With optB88-vdW//rev-vdW-DF2, we obtain for the reaction Ni(dmap)2* → Ni(dmap)* + dmap* on Al/Ni-terminated NiAl(110) precovered with 12.2 Al per nm² (1.64 nm² cell, dmap: 1-dimethylamino-2-propoxide) (remark: the same calculation in rev-vdW-DF2 missed its lab check on clean surfaces' barriers; the clean surface was searched harder than the layer; the saddle is mainly another motion than the bond's breaking; DFT didn't follow the whole path; the clean surface's value is doubtful; further bonds break past the saddle; it binds differently on the clean surface) a transition-state energy relative to that on the clean surface, both referenced to the gas phase of -0.91 eV. With rev-vdW-DF2//r2SCAN+rVV10, we obtain for the removal of one surface atom as NH3(g) on rearranged form of bare β-Si3N4(0001), after adsorbing 9.3 HF per nm² (1.50 nm² cell) (remark: not checked against measurements; a rebuilt layer, which a real surface needn't reach; an upper bound) a minimum removal energy over the sites sampled, any ligands coming from the surface of 0.43 eV. With r2SCAN+rVV10//rev-vdW-DF2, we obtain for SiH₂Cl₂* ⟶ SiH₂Cl* + Cl* on a 5.1 nm⁻² F-precovered, Si-terminated IrSi(011) surface (b < a < c) (periodic surface cell of 1.57 square nanometres) (remark: the same calculation in rev-vdW-DF2 missed its lab check on clean surfaces' barriers; only an estimate, as no saddle converged; the clean surface's value is doubtful; it binds differently on the clean surface) a transition-state energy relative to that on the clean surface, both referenced to the gas phase of 0.50 eV. With r2SCAN, we obtain for substitutional Ni on the Ga site at the Ga-core 90° Shockley partial in GaAs (gallium arsenide) (space group No. 216) (Burgers vector 1/6⟨112⟩, line along ⟨110⟩, glide plane (111), core structure: glide set, with the double-period reconstruction, one defect per 16.0 Å of line) a nearest-neighbor distance of Ni in bulk, q = -1 of 2.35 Å, a Löwdin charge of Ni in the bulk, charge state -1 of 0.81 e and a Hirshfeld magnetic moment of Ni in the bulk in charge state -1 of 1.25 Bohr magnetons. With PBE0-D3(BJ) on r2SCAN+rVV10 geometries, we obtain for one triplet O2 molecule in TiSi₂O₆ (amorphous) (guest in the most stable position of one cell, its centre 2.97 Å from the nearest atom of the empty glass, nearest guest–host pair O–O at 2.94 Å) (remark: not checked against measurements; a learned potential made the glass; the search can miss sites where the gas takes an electron or reacts) a solution energy E_sol (gas-phase reference, negative = bound) of -0.23 eV. With r2SCAN on r2SCAN+rVV10 geometries, we obtain for a substrate-free ZrO₂ film 6 cation layers thick, cut parallel to the (100) plane of the cubic Fm-3m crystal (H₂O coverage of 2 per 26 Å² on each side) (remark: not checked against measurements; the film left that phase as it relaxed, and what it became depends on the search; sensitive to the arrangement of H) an absolute vacuum-level difference between the two surfaces of 0.04 eV. Calculations on reaction of adsorbed Co(tmeda)Cl₂ with adsorbed B to give adsorbed Co(tmeda)Cl and adsorbed BCl on Co(0001) (tmeda: tetramethylethylenediamine) with rev-vdW-DF2 (remark: this method puts whole depositions too far uphill; a bond is so stretched that an adsorbate may be little more than its pieces; a pose with a barely broken bond is lower) yield an energy change of the surface reaction, each species adsorbed on its own of -0.28 eV. Calculations on the Ag-doped Σ3 (112)[1-10] symmetric tilt grain boundary of fcc Ir (on Ir sites, solute coverage 2.76 atoms/nm²) with PBEsol + spin-orbit coupling + Landauer transport (remark: the same calculation in r2SCAN missed its lab check on pure metals' clean boundaries; may not be converged) yield a ΔRA relative to the clean boundary of 0.085 fΩ m², a specific resistance of 0.686 fΩ m², an average reflection probability R of 56.6 % and a ballistic Landauer conductance per unit area of 0.8246 ×10¹⁵ S/m².